Calculated properties

PtP2 in Pa-3, on the lattice of PtAs2
functional: HSEsol
calculated direct gap E_g,dir: 1.457 eV

CdGa4Sb4S in R3m, +0.8% uniaxial strain along [11-20]
functional: r2SCAN meta-GGA
calculated direct gap E_g,dir: 0.325 eV

Hf2Ti2SnS10 in C2/m
functional: HSE06+D3(BJ)
calculated direct gap E_g,dir: 1.513 eV

LiTaS3 in Pnma, +1% biaxial strain in the (010) plane
functional: CAM-B3LYP
calculated direct gap E_g,dir: 4.369 eV